Compound & Case & Theory & Remark & Co-C distance at the transition state (a bond that the reaction breaks) [Å] & Lower bound on the transition state's imaginary frequency [cm-1] \\
\hline
Rh(111) clean surface & reaction CoCp(CO)2 → Co(C5H5)(CO)* + CO* (dissociative adsorption), 0.99 nm² cell & r²SCAN+rVV10 & r2SCAN+rVV10's magnetism here may be an artefact & 2.27 & 147 \\